According to BEEF-vdW on rescaled rev-vdW-DF2 geometries, a single Si_Rh defect on a site 0.7 Å under the stepped (211) surface of Rh (remark: the same calculation in rev-vdW-DF2 missed its lab check on pure metals) has a Si_Rh defect formation energy with chemical potentials from solid Si and solid Rh of -1.99 eV and a seg. energy (ref. like site at depth 4.5 Å, negative favors this site) of -0.84 eV.
At the r2SCAN+rVV10 on rescaled rev-vdW-DF2 geometries level, one nickel atom incorporated on the cobalt sublattice of CoSi at 4.3 Å below the Co/Si-terminated (100) face (remark: the same calculation in rev-vdW-DF2 missed its lab check on pure metals; the slab may have a lower magnetic state; the clean slab may be magnetic) shows a substitution energy (Ni taken from ferromagnetic solid Ni, Co returned to ferromagnetic solid Co) of -0.10 eV.
At the BEEF-vdW on rescaled rev-vdW-DF2 geometries level, Ru in place of one Ti atom 1.1 Å below the Si/Ti-terminated Ti5Si3(0001) surface (remark: the same calculation in rev-vdW-DF2 missed its lab check on pure metals) shows a Ru_Ti defect formation energy with chemical potentials from solid Ru and solid Ti of -0.23 eV and a seg. energy (ref. like site at depth 3.8 Å, negative favors this site) of -0.06 eV.
According to RPBE on rescaled rev-vdW-DF2 geometries, P in place of one Mo atom 1.4 Å below the Mo(100) surface (remark: the same calculation in rev-vdW-DF2 missed its lab check on pure metals) has a substitution energy of P for Mo (P referenced to gas-phase PH3 minus 3/2 H2, Mo to solid Mo) of 0.06 eV and a seg. energy (ref. like site at depth 4.6 Å, negative favors this site) of -0.60 eV.